amorphous InZnO_x (In/Zn = 1/3), Zn atom (neighbours O at 1.90, 1.99 and 2.05 Å; nearest metal Zn at 2.66 Å; 2.17 Å from the defect) with the most spin in its sphere at an O vacancy (charge +1; the missing O was bonded to 1 In and 3 Zn; nearest metals Zn at 2.0 Å, Zn at 2.2 Å, In at 2.4 Å, Zn at 2.8 Å and Zn at 3.4 Å) by HSE06 on r²SCAN geometries (remark: not checked against measurements; a learned potential made the glass; it may ionize in a larger cell; the isotropic part lacks core polarization; this form is never the stable one in HSE06) => ⁶⁷Zn Fermi contact coupling constant 319 MHz, ⁶⁷Zn hyperfine coupling A_xx (smallest-magnitude principal value) 310 MHz, ⁶⁷Zn hyperfine principal value (intermediate in magnitude) 310 MHz, ⁶⁷Zn hyperfine tensor eigenvalue of greatest magnitude 338 MHz
Si(CH3)3(OCH(CH2N(CH3)2)(CH3)) adsorbed on Ni(111) by optB88-vdW//rev-vdW-DF2 (remark: the same calculation in rev-vdW-DF2 missed its lab check) => binding energy to the surface (negative if bound) -1.66 eV, E_form relative to CH4, NH3, H2O, SiH4 and H2 gases 2.64 eV
wurtzite Zn0.67Mg0.33O alloyed with Sr at 8.33% of the cation sites, zero external stress, random alloy modelled by one Zn28Mg16Sr4O48 SQS, no domain walls by LDA (remark: not checked against measurements) => e33 piezoelectric coefficient 1.58 C/m2, e31 piezoelectric coefficient -0.60 C/m2, e15 piezoelectric coefficient -0.52 C/m2, substrate-clamped piezoelectric coefficient (e31,f) -1.56 C/m2
(41-51) boundary between twin-related grains of close-packed hexagonal Ru by LAK + Landauer transport (remark: the same calculation in r2SCAN missed its lab check) => AR 0.771 fΩ m², mean electron reflection probability 53.1 %, G/A (Landauer) 0.6883 ×10¹⁵ S/m²
Te-for-W substitution in a freestanding 2H-phase WTe2 monolayer by HSE06 (remark: not checked against measurements) => formation energy when neutral (from solid Te and bcc W) 3.78 eV, formation energy at q = 0 under tungsten-rich conditions 3.97 eV, formation energy at q = 0 under tellurium-rich conditions 3.39 eV
reaction TiBr4* + H* → TiBr3* + HBr* on Si/Ti-terminated C54-TiSi2(131) (axes a < b < c) by rev-vdW-DF2 (remark: this method puts whole depositions too far uphill) => ΔE of reaction with adsorbates at infinite separation 1.26 eV
tetragonal (P42/nmc) ZrO2 with Ce on 6.25% of the cation sites, clamped to the polar phase's (001) plane at +2% biaxial strain, in its own lowest orientation, one quasi-random Zr30Ce2O64 cell by LDA (remark: the same calculation in r2SCAN+rVV10 missed its lab check; the tetragonal cell is distorted, and is tetragonal only on average) => average clamped static dielectric constant 19.3, static permittivity normal to the film at fixed strain, with its fourfold axis in the film's plane 20.8, lowest eigenvalue of the clamped static dielectric tensor 16.0, intermediate principal static dielectric constant at constant strain 20.7, maximum principal value of the clamped static dielectric tensor (constant strain) 21.3
a free-standing (-111) film of 5 cation layers cut from monoclinic (P21/c) ZrO2, at -3% biaxial strain, bare by r²SCAN+rVV10 (remark: not checked against measurements) => average Bader charge per cation in cation layer 1 from each surface, both sides averaged 2.63 e, average Bader charge per cation in cation layer 2 from each surface, both sides averaged 2.67 e, average Bader charge per cation in cation layer 3 from each surface, both sides averaged 2.66 e
amorphous multicomponent oxide with In, Ga and Zn cations in a mole ratio of 1:3:6, O atom (bonded to 1 In, 1 Ga and 1 Zn; 3.39 Å from the defect) at interstitial H (charge -1; as H on metal; nearest metals Ga at 1.7 Å, Zn at 1.8 Å, Ga at 2.2 Å, Ga at 2.6 Å and In at 3.5 Å) by r2SCAN (remark: not checked against measurements; a learned potential made the glass; usually not the lowest form at this charge; without the cell's charged background, about 0.2 eV higher per unit of positive charge; with the core hole its sign may differ) => initial-state O 1s core-level shift (CLS) from the mean O binding energy in the defect-free film -0.36 eV, O 1s BE shift (initial state only, same atom, defective minus pristine) -0.17 eV
OH-terminated amorphous SiO2 (4.1 OH nm⁻²), reaction O-H* + Si(nBu)(OH)3 → O-Si(nBu)(OH)2* + H2O (Si(nBu)(OH)3 = butyltrihydroxysilane), supercell area of 1.45 nm² by ωB97M-V//r²SCAN+rVV10 (remark: not checked against measurements; one patch of a glass that a learned potential made; the slab has a lower form) => reaction energy to the adsorbed products, relative to the separated reactants -1.46 eV, overall energy change of reaction from isolated reactants to isolated products -0.89 eV, overall energy change from isolated reactants to isolated products (with annealing of the surface) -1.03 eV, energy of desorption of the volatile product 0.57 eV
W–C2H4 bond cleavage in adsorbed W(C2H4), giving W* + C2H4*, on W(110) by optB88-vdW//rev-vdW-DF2 (remark: the same calculation in rev-vdW-DF2 missed its lab check) => E_a from the adsorbed reactant 0.34 eV
bare Si(100), with buckled dimers (p(2×2)), one impact of a neutral 50 eV Ar atom, incident along the normal, aimed at a point 0.1 Å from the highest Si atom, on a line that passes 0.10 Å from Si at the top and 1.82 Å from Si 1.4 Å below the top, slab at 0 K, depths below the host's highest atom, negative above it by r²SCAN molecular dynamics (remark: one trajectory, not a mean) => kinetic energy (KE) of the bombarding particle after 0.8 fs 49.99 eV, kinetic energy (KE) of the bombarding particle after 5 fs 49.82 eV, kinetic energy (KE) of the bombarding particle after 9.2 fs 48.91 eV, kinetic energy (KE) of the bombarding particle after 13.5 fs 45.98 eV, kinetic energy (KE) of the bombarding particle after 18.1 fs 25.03 eV, kinetic energy (KE) of the bombarding particle after 19.2 fs 16.67 eV
MgO (Fm-3m), recoiling Mg atom, bonded to 6 O, 184-atom cell at 0 K, kicked about 3° off [110], 43° from pointing at a bonded neighbour, on a line that passes 0.1 Å from the Mg atom 3.0 Å ahead, one trajectory after a recoil of 35.7 eV by r²SCAN molecular dynamics => distance between the recoiling atom and its original site 34.86 fs into the recoil 2.04 Å, distance between the recoiling atom and its original site 52.02 fs into the recoil 1.87 Å
atomic O adsorbed on GaAs(100)-(2×2), ending in As dimers with one H each, coverage 0.78 per nm², reacted: OH (with H from the surface, on As) by HSE06-D3//r²SCAN+rVV10 (remark: not checked against measurements; other products may be lower) => energy of reactive adsorption from the gas phase, negative for exothermic adsorption -4.82 eV
Ir (iridium) (Fm-3m), freestanding (111) thin film (t = 0.67 nm), 3-atomic-layer slab, ordered H adsorption on the top side at a coverage of 7.8 × 10¹⁴ atoms/cm², conduction along [1-21] at 300 K by PBEsol on rescaled r²SCAN geometries (remark: not checked against measurements) => G_ball/W (ΔE_F = -0.2 eV) 14.6 G₀/nm, G_ball/W (ΔE_F = -0.1 eV) 14.2 G₀/nm, G_ball/W (ΔE_F = +0.1 eV) 13.6 G₀/nm, G_ball/W (ΔE_F = +0.2 eV) 14.7 G₀/nm
asymmetric 27.8° grain boundary (2 -8 7)/(-10 4 1) (Σ13) in fcc Cu by r2SCAN => area-normalized excess volume 0.16 Å, shortest Cu-Cu contact 2.30 Å
O vacancy near the interface between amorphous Al2O3 and bixbyite In2O3(001), Al2O3 on top, 2.4 Å into the bixbyite In2O3 from interface 1, at a site bonded to 4 In by HISS (remark: one site in one model; the same calculation in HSE06 missed its lab check) => +2/0 transition level above the VBM of bixbyite In2O3 3.45 eV
gas-phase reaction Ta(NEt)(OEt)3 → Ta(NEt)(OEt)2 + OEt by a collision-limit estimate on PBE0-D3(BJ) (remark: not checked against measurements) => log10 of an upper bound on the high-pressure rate constant in s⁻¹ at 200 °C -29.2, log10 of an upper bound on the high-pressure rate constant in s⁻¹ at 300 °C -20.4, log10 of an upper bound on the high-pressure rate constant in s⁻¹ at 400 °C -14.3
gas-phase dissociative ionization e⁻ + ZrCl3(OEt) → ZrCl2(OEt) + Cl⁺ + 2 e⁻ by B2GP-PLYP-D3(BJ)//ωB97X-D3(BJ) (remark: not checked against measurements) => thermodynamic threshold (T = 0 K) 17.93 eV
PdLi3 (Fm-3m), r2SCAN-relaxed structure by r²SCAN + Boltzmann transport with a constant mean free path (remark: this method missed its lab check) => ordinary low-field Hall coefficient R_H at 295 K (negative for electrons) 2.68 ×10⁻¹⁰ m³/C
(1 1 10)/[1-10] STGB in C11b MoSi2 by r2SCAN => shortest Mo-Mo contact 3.08 Å, closest Mo-Si approach 2.33 Å, shortest Si-Si contact 2.42 Å
NiSi (nickel monosilicide) (Pnma), MnP-type, b < a < c, uniaxial tension along [101], all other stress components relaxed by r2SCAN (remark: past the peak, where the crystal may have given way) => elastic strain energy per atom under a tensile strain of 4.1% 10.2 meV atom⁻¹
bare Mo(110), ordered monolayer of the amine C4H11N (R-NH2 → RNH2*, R = butyl) by r²SCAN+rVV10 on rev-vdW-DF2 geometries (remark: not checked against measurements; a small difference, which magnifies errors) => grafting energy per additional molecule between grafting densities of 3.58 and 4.09 nm⁻² (negative = favourable) -0.6 eV, grafting energy per additional molecule between grafting densities of 4.09 and 4.77 nm⁻² (negative = favourable) -1.3 eV
aqueous cleavage of the Si-O bond of Si(OH)2-O in the ring Si(OH)2O(SiH2O)3 (a cluster model of SiO2) by OH⁻, 1 M etchant, 3 more waters treated explicitly, associative channel by LC-ωPBE-D3(BJ)/SMD//B3LYP-D4 (remark: this method missed its lab check) => Gibbs free energy barrier at 25 °C (largest rise from the reactants or any preceding minimum) 69.5 kJ mol⁻¹, per-bond log10 TST rate (rate in s⁻¹) for 1 M etchant at T = 25 °C 0.6